1. reaction Rh(C2H4)2(acac)* → Rh(CH3C(O)CHC(CH2)O)(C2H4)2* + H* on Rh(111) precovered with 10.2 O per nm², 1.57 nm² cell, acac: acetylacetonate: r²SCAN+rVV10//rev-vdW-DF2 (remark: the same calculation in rev-vdW-DF2 missed its lab check on clean surfaces' barriers; the energy of spin polarization is rev-vdW-DF2's; includes a transfer of charge that depends on the cell, and is probably overstated; the slab's lower magnetic state isn't used) transition-state energy relative to the adsorbed reactant 1.06 eV
2. the reaction CH2NH2* → CH2* + NH2* on Co/Si-terminated CoSi2(110): rev-vdW-DF2 (remark: this method missed its lab check) transition-state energy relative to the adsorbed reactant 1.02 eV
3. reaction CoCp(CO)2* → Co(cyclo[CCHCHCHCH])(CO)2* + H* on Co/Si-terminated CoSi(100) precovered with 6.4 Cl per nm², 1.56 nm² cell: optB88-vdW//rev-vdW-DF2 (remark: the same calculation in rev-vdW-DF2 missed its lab check on clean surfaces' barriers; the surface itself rearranges; the layer rearranges into a higher form than its reference, and a lower one may exist) transition-state energy relative to the adsorbed reactant 0.99 eV
4. the reaction Ir(C2H5)(CO)3* → Ir(CO)3* + C2H5* on Ir(111): optB88-vdW//rev-vdW-DF2 (remark: the same calculation in rev-vdW-DF2 missed its lab check; a ligand is bound by another atom than usual) transition-state energy relative to the adsorbed reactant 1.08 eV